According to r2SCAN meta-GGA, Y2TcO5 (I4/m) has a formation energy of -3.0 eV/atom.

Experiment gives PbTiO3 (macedonite, P4mm) a formation enthalpy of -1198.7 kJ/mol (298.15 K). At the HSE06 hybrid DFT level, pre-perovskite lead titanate (I4/m) shows a formation energy of -2.4 eV/atom.

At the r2SCAN+rVV10 level, K2Li3Ba2Al3As6 (P-4m2) shows a formation energy of -0.9 eV/atom.

At the r2SCANh level, ZnUHf22O24N16 (Pm) shows a formation energy of -2.9 eV/atom.

In experiments on YAlO3 (perovskite, Pnma), the formation enthalpy is -3.7589 eV/atom (298 K). At the r2SCAN meta-GGA level, yttrium orthoaluminate (Ia-3) shows a formation energy of -3.6 eV/atom.

According to r2SCAN meta-GGA, Ba2ScGaSnO3 (P4/nmm) has a formation energy of -2.4 eV/atom.

At the r2SCAN meta-GGA level, W2Au2C (R-3m) shows a formation energy of 0.1 eV/atom.

At the r2SCAN meta-GGA level, LaTiClF6 (P21/m) shows a formation energy of -3.8 eV/atom.

According to DFT (PBEsol), Li2NiGa (F-43m) has a formation energy of -0.3 eV/atom.

At the r2SCAN meta-GGA level, KTi2As2O (I4/mcm) shows a formation energy of -1.5 eV/atom.

According to r2SCAN+rVV10, PtGeTe (Pca21) has a formation energy of -0.5 eV/atom.

At the r2SCAN+rVV10 level, Y16Bi15Te17 (P-42m) shows a formation energy of -1.2 eV/atom.

According to r2SCAN meta-GGA, Y3Mn2Co4 (I41/amd) has a formation energy of -0.1 eV/atom.

At the r2SCAN meta-GGA level, Cs2Ca2HfTa2O10 (P21/c) shows a formation energy of -3.1 eV/atom.

At the r2SCAN meta-GGA level, Zr3Co39Ga38 (P4) shows a formation energy of -0.2 eV/atom.

At the r2SCAN meta-GGA level, GaAs2O6 (P63) shows a formation energy of -1.5 eV/atom.

According to rev-vdW-DF2, Li2CuAs (P63/mmc) has a formation energy of -0.5 eV/atom.

At the optB86b-vdW level, CuBeTe2 (R3m) shows a formation energy of -0.2 eV/atom.

At the r2SCAN meta-GGA level, Cu27Pb2Sn24Bi4 (C2/m) shows a formation energy of 0.0 eV/atom.

Measurements on MnF2 (P42/mnm) find a formation enthalpy of -803 kJ/mol (298 K). At the r2SCAN+U level, manganese(II) fluoride (Pca21) shows a formation energy of -2.9 eV/atom.

At the r2SCAN+rVV10 level, Hf2Tl3BBi2 (P-3m1) shows a formation energy of -0.3 eV/atom.

According to DFT (PBEsol), ThNb2C3 (Immm) has a formation energy of -0.5 eV/atom.

According to r2SCAN meta-GGA, rubidium aluminate (I-42d) has a formation energy of -2.8 eV/atom.

According to r2SCAN+rVV10, ordered MgSn0.5Si0.5P2 (P1) has a formation energy of -0.5 eV/atom.